First-principles data

compound	space group	case	theory	remark	result
YSc5In2N8	R3m	under uniaxial strain of +1.5% in the [11-20] direction	SevenNet-l3i5+D3(BJ) (machine-learned potential)	-	elastic strain energy 2.400 meV per atom; axial stress under uniaxial loading (tensile positive) 4.221 GPa
δ-cesium lead iodide	-	+1.2% [001]/[010] shear strain	PBEsol	-	elastic strain energy 0.140 meV per atom; shearing stress (τ) 0.085 GPa
wurtzite SiGe	P63mc	-1.2% uniaxial strain along [11-20]	r2SCAN	-	elastic strain energy 1.645 meV per atom; axial stress under uniaxial loading (tensile positive) -2.037 GPa
Ta3NiSi4	Pm	(001) plane strained biaxially by -4.5%, remaining dimensions unchanged	RPBE	-	elastic strain energy 94.80 meV per atom; mean in-plane normal stress in the tension-positive convention -25.26 GPa
FePdNi	Imm2	-3% axial strain along [010] at fixed cross-section	MACE-MPA-0 (machine-learned potential)	-	elastic strain energy 7.944 meV per atom; axial stress under uniaxial loading (tensile positive) -6.463 GPa
TiOsP	P-62m	(10-10)-plane biaxial strain: -3%	r2SCAN	-	elastic strain energy 37.73 meV per atom; mean in-plane normal stress in the tension-positive convention -14.97 GPa
rock-salt lithium chloride	-	(111)-plane biaxial strain: +2%	PBE	-	elastic strain energy 3.003 meV per atom; mean in-plane normal stress in the tension-positive convention 1.350 GPa
molybdenum sulfide selenide	P-3m1	under uniaxial strain of -1.5% in the [11-20] direction	GFN1-xTB (tight binding)	doubtful: it relaxed to a cell whose proportions differ from the given one's by over 8%	elastic strain energy 1.770 meV per atom; axial stress under uniaxial loading (tensile positive) -2.020 GPa
Mo2SSe3	Imm2	(010) plane strained biaxially by +2%, remaining dimensions unchanged	PET-OMAD-S+D3(BJ) (machine-learned potential)	-	elastic strain energy 11.23 meV per atom; mean in-plane normal stress in the tension-positive convention 4.787 GPa
wolframite-type ScTaO4	P2/c	-3% biaxial strain in the (001) plane	PBEsol	-	elastic strain energy 21.44 meV per atom; mean in-plane normal stress in the tension-positive convention -10.28 GPa
HgZnS2	P63mc	under uniaxial strain of +1.5% in the [1-100] direction	Stillinger-Weber (force field)	-	elastic strain energy 1.356 meV per atom; axial stress under uniaxial loading (tensile positive) 1.276 GPa
Cs2HgO2	I4/mmm	+1% biaxial strain in the (001) plane	PET-MAD-S 1.6 (machine-learned potential)	-	elastic strain energy 0.543 meV per atom; mean in-plane normal stress in the tension-positive convention 0.302 GPa